Calculations on a 2D slab of PtHfSe3Te [C2/m] (2-layer-thick film) with DFT-LDA yield a calculated energy gap of 0.0 eV.
With r²SCAN, we obtain for AlGa2La4 [R-3m] a calculated energy gap of 0.0 eV.
Calculations on the Sn2NiAuPd(11-20) surface [P3m1] (4.4 Å slab) with HSE yield a calculated energy gap of 0.0 eV.
With GGA-PBEsol, we obtain for Zn2HgCdS4 [I-4] a calculated energy gap of 1.0 eV.
With HSE, we obtain for the (110) surface of Ti4Ga5Sn [P4/m] (17.9 Å film) a calculated energy gap of 0.0 eV.
Calculations on La4Sr [I4/mmm] with OFR2 yield a calculated energy gap of 0.0 eV.
With r²SCAN, we obtain for Ir2Ru3Mn [P2/m] a calculated energy gap of 0.0 eV.
Calculations on the B2 TlLa(110) surface (5.5 Å slab) with HSE yield a calculated energy gap of 0.0 eV.
Calculations on the Co6NbTi5(001) surface [Immm] (11.7 Å slab) with HSE yield a calculated energy gap of 0.0 eV.
With DFT-LDA, we obtain for AgRbBr3 [I4/m] a calculated energy gap of 0.0 eV.
With HSE, we obtain for the GaPt2Sc2(100) surface [Immm] (6.3 Å slab) a calculated energy gap of 0.0 eV.
With GGA-PBEsol, we obtain for the MoLuRa2O6(110) surface [Fm-3m] (5.9 Å slab) a calculated energy gap of 0.0 eV.
With r2SCAN+D3(BJ), we obtain for a 2D slab of Bi2O2ClBr [P4mm] (2-layer-thick film) a calculated energy gap of 2.8 eV.
Calculations on the CrB-type titanium monoboride(100) surface (4.9 Å slab) with HSE yield a calculated energy gap of 0.0 eV. Experiment gives bulk TiB (Pnma) a band gap of 0 eV (a metal, no gap).
Calculations on Al8GaInN10 [P4/m] with revPBE0 yield a calculated energy gap of 5.0 eV.
With HSE, we obtain for Ag2PdBa [R-3m] a calculated energy gap of 0.0 eV.
With TM, we obtain for Sc4HfTiO10 [Amm2] a calculated energy gap of 3.4 eV.
With rev-vdW-DF2, we obtain for Nb3Se2 [Fmmm] a calculated energy gap of 0.0 eV.
Calculations on the IrV9(100) surface [C2/m] (18.0 Å slab) with HSE yield a calculated energy gap of 0.0 eV.
With HSE, we obtain for a film, in (11-20) orientation, of PbYbLi (thickness ~10 Å, Na replacing the outermost Li atoms) a calculated energy gap of 0.0 eV.
With v2-sregTM, we obtain for the (010) surface of ZrTiMo2C4 [C2/m] (6.2 Å film) a calculated energy gap of 0.0 eV.
With HSE, we obtain for a film, in (100) orientation, of BiCdBaF (≈9-Å-thick layer, indices in the ordered crystal's lattice basis) a calculated energy gap of 1.0 eV.
With r²SCAN, we obtain for Sr2YCu3O6 [P4/mmm] a calculated energy gap of 0.0 eV.
Calculations on Pt5W [R32] with HSE yield a calculated energy gap of 0.0 eV.